DFT results

According to r2SCAN+rVV10 with HSE06 band edges, a bilayer with bismuth tellurochloride on top of molybdenum ditelluride (remark: unreliable, as it has next to no gap; this method failed a lab check: barrier for holes) has a valence band offset ΔEv (positive if lower in BiTeCl) of 2.035 eV.
According to r2SCAN with HSE06 band edges, Cl on O's site in K4SnO4 (space group P-1) (site 2i at 0.13 0.66 0.58, in the growth that favours it most) has a ΔEf(q = +1) with the Fermi energy at the VBM of -0.89 eV and a ΔEf(q = 0) with the Fermi energy at the VBM of 2.15 eV.
At the r²SCAN level, orthorhombic HgPdNa (space group Imma) shows an electric field gradient Vzz at Hg of -39.6 ×10²¹ V/m², a (Vxx − Vyy)/Vzz at the Hg site of 0.55, a magnitude of CQ(Hg) of 371 MHz and a highest pure quadrupole resonance frequency of mercury of 195 MHz.
According to r²SCAN, orthorhombic CuPtZrHf (space group Amm2) has an electric field gradient Vzz at Hf of 4.83 ×10²¹ V/m², a (Vxx − Vyy)/Vzz at the Hf site of 0.75, a magnitude of CQ(Hf) of 393 MHz and a highest pure quadrupole resonance frequency of hafnium of 79.2 MHz.
At the r2SCAN+SOC level, electrons as charge carriers in tetragonal Sn2AgLi2 (space group I4_1/amd) (remark: The undoped crystal's own electrons and holes change the coefficient by 10 μV/K or more up to 10²¹ per cm³ at 300 K, up to 10²¹ at 600 K and up to 10²¹ at 900 K, and the second set's often at heavier doping and lower temperature too. Those values, of which some even have their sign reversed, hang on the overlap, and on giving electrons and holes the same relaxation time. r2SCAN can close a real gap) shows a Seebeck coefficient S at T = 300 K and doping concentration 1e+18 cm⁻³ of 6 μV/K and a Seebeck coefficient S at T = 300 K and doping concentration 1e+19 cm⁻³ of 6 μV/K.
At the r²SCAN level, rhombohedral In2Au2Ni3 (space group R-3m) shows an electric field gradient Vzz at Au of -9.54 ×10²¹ V/m², a (Vxx − Vyy)/Vzz at the Au site of 0.00, a magnitude of CQ(Au) of 126 MHz and a highest pure quadrupole resonance frequency of gold of 63.1 MHz.
At the r²SCAN level, tetragonal Mg2Sr3Ba (space group P4/mmm) shows a ρλ along the worst axis of 259 ×10⁻¹⁶ Ω m².
At the r²SCAN level, tetragonal AuPt3La2Ge4 (space group P-4m2) shows an electric field gradient Vzz at Au of -5.84 ×10²¹ V/m² and a (Vxx − Vyy)/Vzz at the Au site of 0.00.
At the r²SCAN level, TiMoNi14 (space group P4/mmm) shows a total density of states (TDOS) at EF of 0.84 per eV per atom and an unenhanced Sommerfeld coefficient γ of 31.7 mJ/(mol K²).
At the r2SCAN+SOC level, electrons in LaMg3As3 (space group P63/mmc) (remark: The undoped crystal's own electrons and holes change the coefficient by 10 μV/K or more up to 10¹⁸ per cm³ at 900 K, and the second set's often at heavier doping and lower temperature too. Those values hang on the gap, and on giving electrons and holes the same relaxation time. r2SCAN usually makes a gap too narrow. HSE06 gives these bands a gap of 1.20 eV) shows a maximum PF/τ at 300 K of 14 ×10¹⁰ W/(m K² s), a maximum PF/τ at 600 K of 36 ×10¹⁰ W/(m K² s) and a maximum PF/τ at 900 K of 56 ×10¹⁰ W/(m K² s).
According to r2SCAN+rVV10, TaSe4Cl6 (space group P-1) has a minimum tantalum–chlorine bond distance d_min of 2.33 Å and a first-neighbor distance r(Se–Se) of 2.34 Å.
At the r2SCAN+rVV10 level, P21/c La2Si2O7(001) on Pnma GeSe(100) shows an interfacial work of separation of 0.31 J/m2.
At the r²SCAN level, PtInGe (space group C2/m) shows an electric field gradient Vzz at Pt of 9.80 ×10²¹ V/m² and a (Vxx − Vyy)/Vzz at the Pt site of 0.46.
At the r2SCAN+SOC level, Ti5Mn4Ga (space group P4/mmm) shows a MAE per unit volume of -0.028 MJ/m³ and an E_MCA of -0.012 meV per magnetic atom.
According to HSE06+SOC, mobile holes (h⁺) in tetragonal AuKSe2 (space group P4/mbm) has a max. power factor/τ (Seebeck magnitude ≥ 100 μV/K, T = 300 K) of 8.1 ×10¹⁰ W/(m K² s).
According to r2SCAN+SOC, tetragonal AgCo4Sc5 (space group P4/mmm) has a MAE per unit volume of 0.0090 MJ/m³ and an E_MCA of 0.0023 meV per magnetic atom.
At the r2SCAN with HSE06 band edges level, Au on Si's site in diamond cubic Si (space group Fd-3m) (in the growth that favours it most) shows a ΔEf(q = -3) with the Fermi energy at the VBM of 5.32 eV.
According to DD-RSH-CAM, a Sb-on-Ga antisite defect in tetragonal AlGaSb2 (space group I-42d) has a trap level Et − Ev (2-/1-) of 1.45 eV and a trap depth Ec − Et (2-/1-) of 0.02 eV.
At the r2SCAN+U level, triclinic Fe2P2O7 (space group P-1) shows a mean-field ordering temperature of 21 K.
According to r²SCAN, monoclinic GaY2Ge (space group P2_1/m) has a minimum gallium–germanium bond distance d_min of 2.60 Å and a minimum yttrium–germanium bond distance d_min of 3.00 Å.
At the HSE06 level, substitutional Br in trigonal Te shows a trap depth Ec − Et (0/1+) of 0.10 eV and a trap depth Ec − Et (1-/0) of 0.03 eV.
According to HSE06, rhombohedral Os3MgK2O12 (space group R-3m) has a computed band gap of 0.52 eV.
According to r2SCAN with HSE06 band edges, Ti incorporated on the Al sublattice in tetragonal AlN (space group P4_2/mnm) has a trap level Et − Ev (1-/0) of 5.11 eV and a trap depth Ec − Et (1-/0) of 0.09 eV.
At the r2SCAN+SOC level, rhombohedral CrMo3Zr2 (space group R-3m) shows a local orbital moment on Zr for spin quantisation along the c axis of -0.012 μB and a Zr orbital moment for magnetization along the a axis of -0.010 μB.